Simulation summary

At the HSE06+D3(BJ) level, C8H18N2Te4 in C2/m (at 0.5 GPa) shows a calculated minimum direct band gap of 1.373 eV and a directional harmonic mean hole mass ⟨1/mh*⟩⁻¹ of 1.858 m₀.
At the PBEsol level, Ni3Pd3AgBi in Amm2 (spins ferromagnetic) shows a lattice parameter a of 3.917 Å, a b-axis lattice constant of 7.820 Å, a c of 7.502 Å, a calculated density of 11.74 g/cm³ and a mean nearest-neighbour (NN) spacing of 2.647 Å.
According to PET-OMat-S (machine-learned potential), Pt4CuZn3 in I4/mmm (+1.5% biaxial strain in the (110) plane) has a volume per atom of 14.6 Å^3/atom.
According to LDA (VWN), ordered Sr0.5Ca0.5Ni4Sn2 in I422 has a D(E) averaged from about 0.4 eV below to about 0.4 eV above EF of 0.739 states/eV per atom.
At the M06-HF level, CuAg3Hg2Si2S8 in P1 (at 0.5 GPa) shows a calculated minimum direct band gap of 7.009 eV.
At the EAM (force field) level, Au2Cu in Fmmm (I4/mmm order) shows a volume per atom of 14.9 Å^3/atom.
According to PBEsol, B2 MgO (at 8 GPa) has a directional harmonic mean hole mass ⟨1/mh*⟩⁻¹ of 1.108 m₀.
At the PET-OMat-S (machine-learned potential) level, LaTi2BiO6 in I4mm shows a volume per atom of 16.0 Å^3/atom.
According to PBEsol, NaRuO3 in R-3c (remark: not the ground state; doubtful) has a volume per atom of 10.7 Å^3/atom.
At the LDA level, Sc2H2FBr3 in P3m1 shows a volume per atom of 15.5 Å^3/atom.
According to HISS, TiMoHfO9 in P4mm (remark: doubtful: the cell isn't fully relaxed) has a volume per atom of 15.1 Å^3/atom.
According to PBEsol, Sc3Ru2Ga in P4/mmm (-2% biaxial strain in the (001) plane) has a D(E) averaged from about 0.2 eV below to about 0.2 eV above EF of 0.470 states/eV per atom, a strain energy of 9.196 meV per atom and an average in-plane stress (σxx + σyy)/2 (tensile > 0) of -4.632 GPa.
At the PBEsol level, ordered RbKCdSn0.5Si0.5 in Amm2 shows a volume per atom of 36.2 Å^3/atom.
According to r2SCAN, Ru8Ga in I4/mmm has a bulk modulus B0 of 288 GPa.
According to r2SCAN, Au3In2 in R-3m has a calculated density of 12.24 g/cm³, a mean nearest-neighbour (NN) spacing of 2.800 Å, a lattice parameter a of 3.959 Å, a c of 24.60 Å and a shortest Au–X distance (X any atom) of 2.780 Å.
According to PBEsol, Mg3Hg5S8 in R3m (remark: doubtful: the gap is so narrow that the bands may be inverted) has an electron effective mass of 0.05 m₀.
According to HSE06, RuCoCuAl in P4mm (remark: doubtful: it includes the strain energy of another functional's geometry) has a formation enthalpy of -0.13 eV atom⁻¹.
At the PET-MAD-S 1.6 (machine-learned potential) level, PbSiAs2 in I-42d shows a lowest Γ-point phonon frequency excluding acoustic modes (imaginary reported as negative) of 31.38 cm^-1.
At the PBEsol level, VSiO2 in R-3m shows a formation enthalpy of -1.84 eV atom⁻¹.
At the PBEsol level, SrAl2O4 in P2_1 (-0.5% biaxial strain in the (010) plane) shows a photon energy at which the absorption coefficient reaches 10 μm⁻¹ of 5.649 eV, a R(589 nm) of 7.721 %, a 589 nm refractive index of 1.770, an imaginary part of the refractive index at 589 nm of 0.000, a 193 nm refractive index of 2.193 and an imaginary part of the refractive index at 193 nm of 0.260. When unstrained SrAl2O4 (P21) is measured, the refractive index is 1.663 (at 589 nm, greatest principal value).
According to PBEsol, HfTa2CrC4 in C2/m has a volume per atom of 10.7 Å^3/atom.
At the r2SCAN level, Fe2Ni in Immm (remark: doubtful: it relaxed to a cell whose proportions differ from the given one's by over 8%) shows a net spin moment of 2.17 Bohr magnetons per atom.
According to SevenNet-l3i5+D3(BJ) (machine-learned potential), H5AsCl2 in Imm2 has a lowest Γ-point phonon frequency excluding acoustic modes (imaginary reported as negative) of 59.57 cm^-1.
At the HSE06 level, Th4N2Bi2SO in C222 (+1.5% biaxial strain in the (100) plane) shows a lattice parameter a of 5.880 Å, a b-axis lattice constant of 13.42 Å, a c of 6.021 Å, a calculated density of 9.943 g/cm³, a mean nearest-neighbour (NN) spacing of 2.626 Å and a min. N–1NN distance of 2.465 Å.
According to MACE-MPA-0 (machine-learned potential), Re3Si in Pm-3n has a volume per atom of 14.2 Å^3/atom.
At the r2SCAN+rVV10 level, CuO2 in R-3m shows a D(E) averaged from about 0.2 eV below to about 0.2 eV above EF of 0.876 states/eV per atom and an average Fermi velocity of 2.308 10⁵ m/s.
At the PBEsol level, FeIrPt6 in I4/mmm shows a lattice parameter a of 3.861 Å, a c of 15.60 Å, a calculated density of 20.27 g/cm³, a mean nearest-neighbour (NN) spacing of 2.691 Å, a min. Ir–1NN distance of 2.678 Å and a maximum distance from Ir to its first-shell neighbors of 2.730 Å.
According to PET-OMAD-S (machine-learned potential), PbCdSn2Te4 in P2/m has a lowest Γ-point phonon frequency excluding acoustic modes (imaginary reported as negative) of 23.58 cm^-1.
At the HSE06 level, Co3Pt5 in Pmm2 (remark: doubtful: the cell isn't fully relaxed) shows a D(E) averaged from about 0.2 eV below to about 0.2 eV above EF of 0.352 states/eV per atom, a spin polarization ratio near the Fermi energy of -18.56 % and a max. atomic spin moment ms of 2.398 μB.
At the PBEsol level, Cd3Be2Te5 in R3m shows a directional harmonic mean hole mass ⟨1/mh*⟩⁻¹ of 0.241 m₀.
At the LDA level, ordered PbTe0.5S0.5 in P4/mmm (remark: without LO-TO splitting) shows a highest Γ-point phonon frequency of 97 cm^-1.
At the LDA level, WMn2AlB4 in Pmmm shows a net spin moment of 0.24 Bohr magnetons per atom.